Formula; Symmetry; System; Theory; Remark; Result
VMoC; Pca21, No. 29; -; r2SCAN+SOC; -; density of states N(E) averaged over approximately E_F ± 0.4 eV 0.535 states/eV per atom
Ca2Pt3AgGe4; P-4m2, No. 115; -; r2SCAN+SOC; -; density of states N(E) averaged over approximately E_F ± 0.4 eV 0.410 states/eV per atom
Ga6Al2N5As3; P1; neutral Al vacancy (next to 2 N), 32-atom cell; DFT (PBEsol); doubtful: it relaxed to a cell whose proportions differ from the given one's by over 8%; density of states N(E) averaged over approximately E_F ± 0.4 eV 0.174 states/eV per atom
MgAl2; Fddd, No. 70; Ge_Al defect (next to 8 Al and 4 Mg), on 1 of 16 sublattice sites; DFT-LDA; -; density of states N(E) averaged over approximately E_F ± 0.4 eV 0.408 states/eV per atom
WPt6Zn; P4/mmm, No. 123; -; DFT (PBEsol); -; density of states N(E) averaged over approximately E_F ± 0.4 eV 0.571 states/eV per atom
Ca2PtPd3Ga4; C222, No. 21; -; r2SCAN meta-GGA; -; density of states N(E) averaged over approximately E_F ± 0.4 eV 0.427 states/eV per atom
MnSnSb2O8; Cmmm, No. 65; O_i× defect, 24-atom simulation cell; HSE06 hybrid DFT; not the ground state; "density of states N(E) averaged over approximately E_F ± 0.4 eV 0.047 states/eV per atom; electron spin polarization in an energy window around E_F 97.98 %; total magnetization of the cell 10 μ_B; largest single-site spin moment (m_max) 4.323 μ_B"
La2AuAl6Ge4; R-3m, No. 166; -; r2SCAN meta-GGA; -; density of states N(E) averaged over approximately E_F ± 0.4 eV 0.266 states/eV per atom
RhBi4; C2/m, No. 12; -; optPBE-vdW; -; density of states N(E) averaged over approximately E_F ± 0.4 eV 0.554 states/eV per atom
PtAgBi2O6; R3, No. 146; P_O defect (4-fold site), on 1 of 18 sublattice sites; r2SCAN meta-GGA; doubtful: the average over energy may be far from the value at the Fermi level itself, and can even change the other way; density of states N(E) averaged over approximately E_F ± 0.4 eV 0.235 states/eV per atom
CsFe2SbP; Cmcm; -; PBEsol+SOC; -; "density of states N(E) averaged over approximately E_F ± 0.4 eV 0.857 states/eV per atom; largest single-site spin moment (m_max) 0.729 μ_B; maximum absolute m_orb over all atomic sites 0.024 μ_B"
Ta3TiVC5; I4mm, No. 107; Vac_Ta× defect (site 3 of 3), 50-atom simulation cell; r2SCAN+SOC; -; density of states N(E) averaged over approximately E_F ± 0.4 eV 0.312 states/eV per atom